crystal & system & method & remark & result \\
\hline
α-quartz SiO2(0001) with 9.7 geminal silanols per nm² & etch step (*O)SiF3 + PF3(g) → *OPF2 + SiF4(g) (PF3 breaking the last Si-O back bond; once the site has reacted with 1 HF), 1.44 nm² cell & transition-state theory on r2SCAN+rVV10 & this method missed its lab check on barriers & log₁₀[r(1 Torr, 25 °C)/s⁻¹] for reaction from the gas phase (r per free site) -35.7; log₁₀[r(1 Torr, 250 °C)/s⁻¹] for reaction from the gas phase (r per free site) -20.7; log₁₀[r(1 Torr, 600 °C)/s⁻¹] for reaction from the gas phase (r per free site) -12.5; base-10 logarithm of the first-order rate constant in s⁻¹ for reaction of the adsorbed reactant at 25 °C -28.2; base-10 logarithm of the first-order rate constant in s⁻¹ for reaction of the adsorbed reactant at 250 °C -11.9 \\
Ag_Si at the CoSi$_{2}$(111)/β-Si$_{3}$N$_{4}$(0001) coincidence interface (Si-terminated CoSi$_{2}$) & substituting for Si 2.3 Å from the interface plane, one solute atom per 0.49 nm², matched at 4:1 surface cells, rotated by 0°, Si$_{3}$N$_{4}$ strained by -1.2% and -1.2% & r²SCAN & not checked against measurements; an idealized interface, with no sites tried inside the Si3N4; depends on the coverage, as the cell is narrow & ΔE$_{seg}$ from a substitutional site in bulk CoSi$_{2}$ (negative = attractive) -0.56 eV \\
Mo growth on Mo(111) by thermal ALD, half-cycle A: MoF$_{6}$, half-cycle B: N$_{2}$H$_{4}$ & doses: 10 Pa for 2 s then 100 Pa for 10 s, with 5 s purges & a mean-field microkinetic model on rev-vdW-DF2 (worse than guessing on published processes) & this model missed its lab check; saturation is unsure, as dense layers rebuild the surface; etching; that may be false, as this functional puts deposition too far uphill & net growth per cycle (GPC) of Mo at 300 °C -3.8 atoms/nm²; net growth per cycle (GPC) of Mo at 400 °C -5.5 atoms/nm² \\
fluorinated rutile SnO$_{2}$(110) surface with F coverage of 9.3 nm⁻² & reaction Sn* + F* + Zn(C2H5)2(g) → Sn(C2H5)* + ZnF(C2H5)(g) at a top Sn atom (originally bonded to 5 O and 1 F), surface area of 1.29 nm² per cell & rev-vdW-DF2//r2SCAN+rVV10 & not checked against measurements; a state may be metastable; sensitive to the slab's thickness & energy change on ligand uptake -1.00 eV \\